{"formula": "PtSeTe", "sg": "P3m1", "case": "neutral Pt vacancy (site 3 of 5), 45-atom cell", "xc": "r2SCAN+D3(BJ)", "average displacement of first-nearest-neighbor atoms away from the defect site [angstrom]": -0.022, "largest displacement of a host atom [angstrom]": 0.132}
{"formula": "orthorhombic Ba2ZnS3", "sg": "No. 62", "case": "neutral vacant Ba site (Va_Ba) (10-fold site), periodic cell with 48 atoms", "xc": "r2SCAN", "average displacement of first-nearest-neighbor atoms away from the defect site [angstrom]": 0.018, "largest displacement of a host atom [angstrom]": 0.170}
{"formula": "Pd5CuAl6", "sg": "P2/m", "case": "neutral Pd-on-Al antisite (8-fold site), 24-atom cell", "xc": "PBEsol", "average displacement of first-nearest-neighbor atoms away from the defect site [angstrom]": 0.170, "largest displacement of a host atom [angstrom]": 0.409}
{"formula": "tetragonal BaPd2Au4", "sg": "No. 139", "case": "neutral vacant Ba site (Va_Ba), periodic cell with 28 atoms", "xc": "r2SCAN", "average displacement of first-nearest-neighbor atoms away from the defect site [angstrom]": -0.063, "largest displacement of a host atom [angstrom]": 0.282}
{"formula": "triclinic Ca2NiTe4O10Cl2", "sg": "No. 2", "case": "neutral vacant O site (Va_O) (site 5 of 5), periodic cell with 38 atoms", "xc": "HSE06", "average displacement of first-nearest-neighbor atoms away from the defect site [angstrom]": -0.139, "largest displacement of a host atom [angstrom]": 0.276}
{"formula": "Fe3PtPd2", "sg": "Cmmm", "case": "neutral Pd vacancy, 36-atom cell", "xc": "PBEsol", "average displacement of first-nearest-neighbor atoms away from the defect site [angstrom]": -0.047, "largest displacement of a host atom [angstrom]": 0.061}
{"formula": "tetragonal MgAg5Zn2", "sg": "No. 140", "case": "neutral vacant Zn site (Va_Zn), periodic cell with 32 atoms", "xc": "r2SCAN", "average displacement of first-nearest-neighbor atoms away from the defect site [angstrom]": -0.208, "largest displacement of a host atom [angstrom]": 0.622}
{"formula": "tetragonal BaAuIn2Ge", "sg": "No. 107", "case": "neutral In-on-Au antisite (In_Au), periodic cell with 25 atoms", "xc": "r2SCAN", "average displacement of first-nearest-neighbor atoms away from the defect site [angstrom]": 0.113, "largest displacement of a host atom [angstrom]": 0.115}
{"formula": "rhombohedral SrTa3O6", "sg": "No. 160", "case": "neutral vacant Ta site (Va_Ta), periodic cell with 50 atoms", "xc": "r2SCAN", "average displacement of first-nearest-neighbor atoms away from the defect site [angstrom]": 0.266, "largest displacement of a host atom [angstrom]": 0.490}
{"formula": "monoclinic Ag5SnSe6", "sg": "No. 12", "case": "neutral vacant Ag site (Va_Ag) (site 1 of 3), periodic cell with 36 atoms", "xc": "r2SCAN", "average displacement of first-nearest-neighbor atoms away from the defect site [angstrom]": 0.086, "largest displacement of a host atom [angstrom]": 0.117}
{"formula": "orthorhombic Ga2Al2N3P", "sg": "No. 35", "case": "neutral Al-on-Ga antisite (Al_Ga), periodic cell with 32 atoms", "xc": "HSE06", "average displacement of first-nearest-neighbor atoms away from the defect site [angstrom]": -0.048, "largest displacement of a host atom [angstrom]": 0.060}
{"formula": "MgCuSnS4", "sg": "Imma", "case": "neutral S-on-Cu antisite, 28-atom cell", "xc": "r2SCAN", "remark": "doubtful: the cell, or its vacuum, may be too small for this result", "average displacement of first-nearest-neighbor atoms away from the defect site [angstrom]": 0.304, "largest displacement of a host atom [angstrom]": 0.705}
{"formula": "rhombohedral Sc2GaAl2N5", "sg": "No. 166", "case": "neutral vacant Sc site (Va_Sc), periodic cell with 40 atoms", "xc": "r2SCAN", "average displacement of first-nearest-neighbor atoms away from the defect site [angstrom]": 0.091, "largest displacement of a host atom [angstrom]": 0.101}
{"formula": "trigonal Al4As3Sb", "sg": "No. 156", "case": "neutral As-on-Sb antisite (As_Sb) (site 2 of 2), periodic cell with 64 atoms", "xc": "r2SCAN", "average displacement of first-nearest-neighbor atoms away from the defect site [angstrom]": -0.134, "largest displacement of a host atom [angstrom]": 0.192}
{"formula": "tetragonal Mg3ScPt12", "sg": "No. 123", "case": "neutral vacant Pt site (Va_Pt) (site 3 of 5), periodic cell with 32 atoms", "xc": "r2SCAN", "average displacement of first-nearest-neighbor atoms away from the defect site [angstrom]": -0.023, "largest displacement of a host atom [angstrom]": 0.042}
{"formula": "monoclinic Mg2Cd5STe6", "sg": "No. 8", "case": "neutral vacant Te site (Va_Te) (site 3 of 6), periodic cell with 28 atoms", "xc": "PBEsol", "average displacement of first-nearest-neighbor atoms away from the defect site [angstrom]": -0.327, "largest displacement of a host atom [angstrom]": 0.970}
{"formula": "monoclinic Ca3Ag8Ga", "sg": "No. 8", "case": "neutral vacant Ag site (Va_Ag) (site 2 of 4), periodic cell with 36 atoms", "xc": "r2SCAN", "average displacement of first-nearest-neighbor atoms away from the defect site [angstrom]": -0.013, "largest displacement of a host atom [angstrom]": 0.126}
{"formula": "cubic Ba2AlTaO6 (barium aluminum tantalate)", "sg": "No. 225", "case": "neutral vacant O site (Va_O), periodic cell with 40 atoms", "xc": "r2SCAN", "average displacement of first-nearest-neighbor atoms away from the defect site [angstrom]": 0.039, "largest displacement of a host atom [angstrom]": 0.060}
{"formula": "tetragonal ZrTi3Ge2", "sg": "No. 107", "case": "neutral vacant Zr site (Va_Zr), periodic cell with 30 atoms", "xc": "r2SCAN", "average displacement of first-nearest-neighbor atoms away from the defect site [angstrom]": -0.079, "largest displacement of a host atom [angstrom]": 0.086}
{"formula": "rhombohedral Cd4Hg3S6Se", "sg": "No. 160", "case": "neutral vacant Cd site (Va_Cd) (site 2 of 4), periodic cell with 42 atoms", "xc": "r2SCAN", "average displacement of first-nearest-neighbor atoms away from the defect site [angstrom]": -0.055, "largest displacement of a host atom [angstrom]": 0.144}
{"formula": "tetragonal YScRhPt", "sg": "No. 99", "case": "neutral vacant Rh site (Va_Rh), periodic cell with 32 atoms", "xc": "r2SCAN", "average displacement of first-nearest-neighbor atoms away from the defect site [angstrom]": -0.003, "largest displacement of a host atom [angstrom]": 0.042}
{"formula": "tetragonal Yb5Sn3", "sg": "No. 140", "case": "neutral vacant Sn site (Va_Sn) (10-fold site), periodic cell with 32 atoms", "xc": "r2SCAN", "average displacement of first-nearest-neighbor atoms away from the defect site [angstrom]": 0.084, "largest displacement of a host atom [angstrom]": 0.238}
{"formula": "rhombohedral Ag6InAl", "sg": "No. 148", "case": "neutral vacant In site (Va_In), periodic cell with 32 atoms", "xc": "r2SCAN", "average displacement of first-nearest-neighbor atoms away from the defect site [angstrom]": -0.064, "largest displacement of a host atom [angstrom]": 0.154}
{"formula": "tetragonal Mg5RhAg", "sg": "No. 123", "case": "neutral vacant Mg site (Va_Mg) (11-fold site), periodic cell with 28 atoms", "xc": "r2SCAN", "average displacement of first-nearest-neighbor atoms away from the defect site [angstrom]": -0.258, "largest displacement of a host atom [angstrom]": 2.694}
{"formula": "K2AuAsS4", "sg": "P21/m", "case": "neutral K vacancy (11-fold site), 32-atom cell", "xc": "r2SCAN", "average displacement of first-nearest-neighbor atoms away from the defect site [angstrom]": 0.030, "largest displacement of a host atom [angstrom]": 0.175}
{"formula": "rhombohedral TaNb4C5", "sg": "No. 166", "case": "neutral vacant Nb site (Va_Nb) (site 1 of 2), periodic cell with 40 atoms", "xc": "r2SCAN", "average displacement of first-nearest-neighbor atoms away from the defect site [angstrom]": 0.042, "largest displacement of a host atom [angstrom]": 0.108}
{"formula": "tetragonal Mg6VFeO8", "sg": "No. 123", "case": "neutral vanadium-on-Mg antisite (site 3 of 3), periodic cell with 32 atoms", "xc": "r2SCAN", "average displacement of first-nearest-neighbor atoms away from the defect site [angstrom]": 0.035, "largest displacement of a host atom [angstrom]": 0.057}
{"formula": "trigonal Y3PdZn3Si2", "sg": "No. 157", "case": "neutral vacant Si site (Va_Si), periodic cell with 27 atoms", "xc": "r2SCAN", "average displacement of first-nearest-neighbor atoms away from the defect site [angstrom]": 0.018, "largest displacement of a host atom [angstrom]": 0.097}
{"formula": "triclinic Ag3SbF12", "sg": "No. 2", "case": "neutral vacant Ag site (Va_Ag) (2-fold site), periodic cell with 32 atoms", "xc": "r2SCAN", "average displacement of first-nearest-neighbor atoms away from the defect site [angstrom]": 0.331, "largest displacement of a host atom [angstrom]": 0.350}
{"formula": "rhombohedral GaAl5Sb6", "sg": "No. 146", "case": "neutral Sb-on-Ga antisite (Sb_Ga), periodic cell with 48 atoms", "xc": "HSE06", "average displacement of first-nearest-neighbor atoms away from the defect site [angstrom]": 0.271, "largest displacement of a host atom [angstrom]": 0.295}
{"formula": "tetragonal Zr12InAl3", "sg": "No. 123", "case": "neutral vacant Zr site (Va_Zr) (site 3 of 5), periodic cell with 32 atoms", "xc": "r2SCAN", "average displacement of first-nearest-neighbor atoms away from the defect site [angstrom]": -0.075, "largest displacement of a host atom [angstrom]": 0.159}
{"formula": "orthorhombic TcBr3 (technetium tribromide)", "sg": "No. 59", "case": "neutral vacant Tc site (Va_Tc), periodic cell with 32 atoms", "xc": "r2SCAN+rVV10", "average displacement of first-nearest-neighbor atoms away from the defect site [angstrom]": 0.057, "largest displacement of a host atom [angstrom]": 0.183}